Within LAK on r2SCAN geometries, a Zn atom (bonded to 4 O; 2.50 Å from the defect) at interstitial H (charge -1; as a hydroxyl; nearest metals Zn at 2.5 Å, Ga at 2.7 Å, Ga at 2.8 Å, Zn at 2.8 Å and In at 2.9 Å) in a-InGaZnO$_{4}$ (cooling rate 3 K/ps) (remark: such values missed their lab check; a learned potential made the glass; metals trap two of the electrons, and in HSE06 such forms are almost never as stable as charge +1) is found to have a zinc-67 quadrupolar coupling C_Q of 28.4 MHz. Within PBEsol ΔSCF on r2SCAN+rVV10 geometries, an O atom (bonded to H and O, and to Si of the surface; donating an H bond to O) of intact adsorbed H2O2 on dried amorphous SiO2, with strained, exposed Si and 1.4 free OH per nm² (coverage 0.69 per nm²) (remark: not checked against measurements; one small patch, and a learned potential made the glass; the surface is metastable, as it has a lower form; less sure, as electrons probably drifted into a level that the hole pulls down) is found to have a ΔBE(O 1s) vs. O bonded to H and O in H$_{2}$O$_{2}$(g) of 0.65 eV. A freestanding 0.22-nm-thick (110)-oriented thin film of molybdenum in Im-3m, no. 229 (1 ML thick) was studied in r2SCAN meta-GGA (remark: the relaxation wasn't fully converged; magnetic here, unlike the bulk, perhaps spuriously; functionals differ widely on its moments), where its Fermi-level DOS per atom equals 1.74 states/(eV atom). The etch step (*Si)2(*SiH)SiF + HF(g) + HF(g) → (*Si)2SiF2 + *SiH2 + HF(g) (HF breaking the Si-Si dimer bond, with a second HF as the proton's relay) on Si(100)-(2×1), with one H on each dimer atom (1.18 nm² cell) was studied in r2SCAN+rVV10 (remark: not checked against measurements; other bonds change too), where its reaction energy with products still adsorbed, relative to the separated reactants equals 0.06 eV. Within RPBE ΔSCF on r2SCAN+rVV10 geometries, an O atom (bonded to 3 Ru of the surface; one of 2 alike) of reacted O2 (split into 2 × O (on Ru)) on adsorbate-free Ru(0001) (adsorbate coverage of 0.99 per nm²) (remark: not checked against measurements; other products may be lower) is found to have a ΔBE(O 1s) vs. O bonded to 2 H in gas-phase H$_{2}$O, after adding the work function Φ of the adsorbate-free surface of -4.76 eV. AlCl3 adsorbed on fluorinated monoclinic HfO2(-111), with 18.3 F per nm² (coverage 0.76 per nm², intact) was studied in RPBE-D3//r2SCAN+rVV10 (remark: not checked against measurements; counts from the monomer, though the vapour can be largely dimers; the surface is metastable, as it has a lower form; a bond of the surface opens), where its binding energy to the surface (negative if bound) equals -1.22 eV. Within ωB97M-V/SMD//B3LYP-D4, the reaction in which H$_{2}$O$_{2}$ oxidizes the Si-Si bond of the silicon model cluster Si(OH)$_{3}$-SiH$_{3}$ in water (4 additional explicit waters, etchant concentration 1 mol L⁻¹, via a stepwise oxidation mechanism, not the lowest route located) (remark: this method missed its lab check) is found to have an effective activation Gibbs energy at 25 °C (maximum rise above the lowest preceding minimum, reactants included) of 99.0 kJ/mol. Mg$_\text{i}$ migration in titanium disilicide in Fddd, no. 70 (cell setting with a < b < c) was studied in r2SCAN meta-GGA, where its QTAIM charge of Mg in the ground-state configuration equals 1.54 e, its magnetic moment of the magnesium atom in the minimum-energy configuration equals 0.0 μB, its defect relaxation volume in the ground state equals 25.7 Å^3, its nearest magnesium-silicon separation in the lowest-energy state equals 2.58 Å and its nearest magnesium-titanium separation in the lowest-energy state equals 2.71 Å.